formula & symmetry & case & method & remark & result \\
\hline
SnWSe$_4$ & P2/m & at 2 GPa & PBE & - & near-Fermi-level density of states (DOS, window half-width ≈ 0.2 eV) 0.394 states/eV per atom \\
MgO & P4$_2$/mnm & - & LDA & doubtful: it includes the strain energy of another functional's geometry & E − E$_{WZ}$ 30.27 meV per atom \\